Simulation summary

Within HSE06 + Boltzmann transport with a constant mean free path, the tantalum nickel phosphide TaNiP2 (No. 62) (relaxed using the r2SCAN functional, b the shortest axis and c the longest) (remark: the same calculation in r2SCAN missed its lab check) is found to have an apparent carrier density 1/(e·abs(⟨R_H⟩)) at 295 K of 1.04 ×10²² cm⁻³ and a ratio of Hall mobility to mean free path (in nm) at 295 K of 2.37 cm²/(V s). Within LAK + Boltzmann transport with a constant mean free path, Y3PbC (Pm-3m) (r2SCAN structure) (remark: the same calculation in r2SCAN missed its lab check) is found to have an apparent carrier density 1/(e·abs(⟨R_H⟩)) at 295 K of 0.808 ×10²² cm⁻³ and a ratio of Hall mobility to mean free path (in nm) at 295 K of 3.56 cm²/(V s). Within PBEsol + Boltzmann transport with a constant mean free path, the lutetium osmium boride LuOsB2 (No. 62) (relaxed using the r2SCAN functional, b the shortest axis and c the longest) (remark: the same calculation in r2SCAN missed its lab check) is found to have an apparent carrier density 1/(e·abs(⟨R_H⟩)) at 295 K of 3.06 ×10²² cm⁻³ and a ratio of Hall mobility to mean free path (in nm) at 295 K of 0.687 cm²/(V s). intermetallic Li8Pb3 (No. 166) (structure optimized with r2SCAN) was studied in HSE06 + Boltzmann transport with a constant mean free path (remark: the same calculation in r2SCAN missed its lab check; so anisotropic that a polycrystal's value can lie far from the mean), where its apparent carrier density 1/(e·abs(⟨R_H⟩)) at 295 K equals 7.37 ×10²² cm⁻³ and its ratio of Hall mobility to mean free path (in nm) at 295 K equals 0.339 cm²/(V s). Chevrel phase LuMo6S8 (structure optimized with r2SCAN) was studied in LAK + Boltzmann transport with a constant mean free path (remark: the same calculation in r2SCAN missed its lab check; so anisotropic that a polycrystal's value can lie far from the mean), where its apparent carrier density 1/(e·abs(⟨R_H⟩)) at 295 K equals 0.385 ×10²² cm⁻³ and its ratio of Hall mobility to mean free path (in nm) at 295 K equals 3.40 cm²/(V s). the platinum bismuth sulfide Pt3Bi2S2 (No. 199) (structure optimized with r2SCAN) was studied in PBEsol + Boltzmann transport with a constant mean free path (remark: the same calculation in r2SCAN missed its lab check), where its apparent carrier density 1/(e·abs(⟨R_H⟩)) at 295 K equals 3.12 ×10²² cm⁻³ and its ratio of Hall mobility to mean free path (in nm) at 295 K equals 0.550 cm²/(V s). Within r2SCAN+SOC + Boltzmann transport with a constant mean free path, intermetallic Zr2Zn (No. 139) (structure optimized with r2SCAN) (remark: the same calculation in r2SCAN missed its lab check; the lattice has imaginary phonons at 295 K in one or more functionals) is found to have an apparent carrier density 1/(e·abs(⟨R_H⟩)) at 295 K of 3.92 ×10²² cm⁻³ and a ratio of Hall mobility to mean free path (in nm) at 295 K of 1.34 cm²/(V s). Within LAK + Boltzmann transport with a constant mean free path, PdTeI (No. 131) (structure optimized with r2SCAN) (remark: the same calculation in r2SCAN missed its lab check; without dispersion, so weakly bound layers or chains may lie too far apart; so anisotropic that a polycrystal's value can lie far from the mean; numerically unsure, as it hardly conducts in one direction) is found to have an apparent carrier density 1/(e·abs(⟨R_H⟩)) at 295 K of 0.0838 ×10²² cm⁻³. the palladium indium selenide Pd5InSe (No. 123) (structure optimized with r2SCAN) was studied in PBEsol + Boltzmann transport with a constant mean free path (remark: the same calculation in r2SCAN missed its lab check), where its apparent carrier density 1/(e·abs(⟨R_H⟩)) at 295 K equals 1.59 ×10²² cm⁻³ and its ratio of Hall mobility to mean free path (in nm) at 295 K equals 2.18 cm²/(V s). Within LAK + Boltzmann transport with a constant mean free path, the zirconium silver antimonide Zr5AgSb3 (No. 193) (structure optimized with r2SCAN) (remark: the same calculation in r2SCAN missed its lab check; so anisotropic that a polycrystal's value can lie far from the mean) is found to have an apparent carrier density 1/(e·abs(⟨R_H⟩)) at 295 K of 0.580 ×10²² cm⁻³ and a ratio of Hall mobility to mean free path (in nm) at 295 K of 4.13 cm²/(V s). Within HSE06 + Boltzmann transport with a constant mean free path, intermetallic KSn2 (No. 194) (structure optimized with r2SCAN) (remark: the same calculation in r2SCAN missed its lab check) is found to have an apparent carrier density 1/(e·abs(⟨R_H⟩)) at 295 K of 4.20 ×10²² cm⁻³ and a ratio of Hall mobility to mean free path (in nm) at 295 K of 0.873 cm²/(V s). Within r2SCAN+SOC + Boltzmann transport with a constant mean free path, the zirconium lead silicide Zr5Pb3Si (No. 193) (structure optimized with r2SCAN) (remark: the same calculation in r2SCAN missed its lab check; the mean Hall coefficient's sign depends on the scattering that is assumed) is found to have an apparent carrier density 1/(e·abs(⟨R_H⟩)) at 295 K of 3.84 ×10²² cm⁻³ and a ratio of Hall mobility to mean free path (in nm) at 295 K of 0.668 cm²/(V s).